Simulation summary

Q: What does DFT (PBEsol) give for Sc4CSn2 (space group I4/mmm)?
A: The calculated VBM–CBM gap is 0.0 eV.